Calculated properties

Task: estimate the rev-vdW-DF2 result for CHC(O)O on Ir(100) (remark: this method missed its lab check).
Answer: formation energy (gas-phase references: CH₄, H₂O, H₂) 2.20 eV

Task: estimate the rev-vdW-DF2 result for Al(CH₃)₂ adsorbed on Al-terminated RuAl(100) precovered with 2.5 (EtCp) per nm² (1.61 nm² cell) (remark: this method missed its lab check on clean surfaces; the layer rearranges into a higher form than its reference, and a lower one may exist; an adsorbed state may be short-lived; the search may have missed a lower arrangement of the layer).
Answer: reaction energy of formation from solid aluminum, gaseous CH₄ and gaseous H₂ 1.39 eV

Q: What does HSE06 give for the O interstitial near the amorphous Al₂O₃/bixbyite In₂O₃(001) interface (0.4 Å into the amorphous Al2O3 from interface 2, bonded to 2 Al + 1 In at charge +2, bonded to 4 Al at charge -2, Fermi level at the VBM of bixbyite In2O3, against O2 molecules) (remark: one site in one model; the defect moves or rebonds away from this site; a lower state of another sort isn't counted; not checked against measurements)?
A: The ΔHf (q = +2) is -0.27 eV.

Task: estimate the optB86b-vdW on r2SCAN geometries result for a neutral Al vacancy defect in Al₃Nb in I4/mmm, no. 139 (remark: not checked against measurements).
Answer: formation energy referenced to bulk Al 2.18 eV

Task: estimate the r2SCAN+rVV10//rev-vdW-DF2 result for WF_ad on the Si termination of tetragonal WSi₂(112) already bearing F adatoms at an areal density of 9.6 nm⁻² (1.24 nm² cell) (remark: the same calculation in rev-vdW-DF2 missed its lab check on clean surfaces; the surface itself rearranges; may include a further rebuilding of the surface).
Answer: reaction energy of formation from solid tungsten, gaseous HF and gaseous H₂ 0.06 eV and E_ads − E_ads(clean surface), positive if weaker 0.97 eV

Q: What does HSE06 give for interstitial O near the interface of SiO₂ with the ±c faces of 4H-SiC (2.2 Å into the 4H-SiC from interface 2, the C face, (000-1), of 4H-SiC against SiO2, bonded to 3 Si at charge +2, bonded to 1 C + 2 Si at charge -2, Fermi level at the VBM of 4H-SiC, against O2 molecules) (remark: one site in one model; includes a wider rearrangement of the stack; the defect moves or rebonds away from this site; its depth differs with its charge; not checked against measurements)?
A: The ΔHf (q = +2) is -2.81 eV.

Q: What does r²SCAN give for near-interface Ga_Hf in an a-HfO₂/a-InGa₃Zn₂O₈ stack (2.6 Å into the amorphous HfO2 from interface 2, at a site bonded to 6 O, Fermi level at the VBM of amorphous InGa3Zn2O8, against α-Ga and hcp Hf) (remark: one site in one model; not checked against measurements)?
A: The ΔHf (q = -1) is 7.09 eV.

Q: What does r²SCAN give for interstitial O near the interfaces of ZrO₂ over SiO₂ on Si(001) (0.6 Å into the Si from interface 1, the upper (001) face of Si against SiO2, bonded to 2 Si at charge 0, Fermi level at the VBM of Si, against O2 molecules) (remark: one site in one model; the defect moves or rebonds away from this site; not converged with the cell's size; not checked against measurements)?
A: The ΔHf (q = 0) is -4.58 eV.